Simulation summary

crystal & space group & system & theory & remark & calculated band-gap energy [eV] & experimental value \\
\hline
BiTi$_2$LaO$_6$ & R32 & - & PBEsol & - & 0.00 & - \\
B2Nb2SO7 & Cm & - & PBE & - & 1.11 & - \\
Cu$_3$TeS$_3$Cl & R3m & - & PBE & doubtful & 0.73 & - \\
ordered Sn$_{0.2}$Si$_{0.8}$C & P3m1 & biaxially strained by -3.6% in the (0001) plane & GW (G0W0 from PBE) & - & 0.86 & - \\
diantimony tritelluride & R$\bar{3}$m & biaxially strained by +1% in the (0001) plane & HSEsol & doubtful: the step to a band edge, which was taken from another method's bands, may not hold here & 0.00 & unstrained Sb2Te3 (rhombohedral, R-3m): band gap 0.3 eV \\
AlLiNa$_2$H$_6$ & Fm$\bar{3}$m & uniaxial [110] strain of +2% & HSE06@PBE & - & 3.68 & - \\
Nb$_5$Zr & P2/m & uniaxial [010] strain of +1.5% & r2SCAN & - & 0.00 & - \\
ordered Si$_{0.75}$Sn$_{0.25}$ & P$\bar{4}$m2 & biaxially strained by -1.6% in the (001) plane & PBEsol & - & 0.00 & - \\
YGePI2 & P-6m2 & at 6 GPa & HSE06 & - & 0.74 & - \\
TaKO$_2$S & P4mm & - & LAK & - & 2.89 & - \\
TiWO5 & I4mm & at 20 GPa & r²SCAN+rVV10 & - & 1.47 & - \\
γ-trisilicon tetranitride & Fd$\bar{3}$m & under 4 GPa & PBE+D3 & - & 3.35 & Si3N4 (c (cubic), Fd-3m) at ambient pressure: band gap 4.8 eV \\